Simulation summary

1. orthorhombic CaCuO2 [Cmcm]: HSE06 hybrid DFT max. abs. magnetic moment per Cu atom (within atomic spheres) 0.67 Bohr magnetons [expt.: CaCuO2 (P4/mmm): ordered moment 0.51 μB (for Cu)]